compound & space group & system & measured & theory & result \\
\hline
As4S3Se3 & Cm, no. 8 & 2D form, 1 ML & bulk As4S3Se3 (amorphous): optical gap 2.0 eV & HSE06@PBE & computed E_gap 1.45 eV \\
rutile-type RhO2 & - & (110) facet, t_film = 12.7 Å & - & DFT (PBEsol) & N(E) within ~0.2 eV of EF 0.754 states/eV per atom \\